Computed values

| crystal | functional | remark | DH_298 (bond dissociation enthalpy) [kJ/mol] |
|---|---|---|---|
| gas-phase reaction BCl(NH2)2 → BCl(NH2) + NH2 | CCSD(T)//PBE0-D3(BJ) | not checked against measurements | 532.8 |